Q: What does r2SCAN+rVV10 give for C13H12BF2N3 (P-1)?
A: The calculated least direct gap is 1.99 eV.

Task: estimate the hybrid DFT (HSE06) result for Zn₂GaF₈ (P-1).
Answer: calculated least direct gap 0.50 eV

Task: estimate the hybrid DFT (HSE06) result for CsAu₃S₂ (P-3m1).
Answer: calculated least direct gap 2.70 eV, calculated band gap with spin-orbit coupling 2.40 eV and calculated least direct gap with spin-orbit coupling 2.40 eV

Q: What does hybrid DFT (HSE06) give for CrTiF₆ (C2/m)?
A: The calculated least direct gap is 2.51 eV.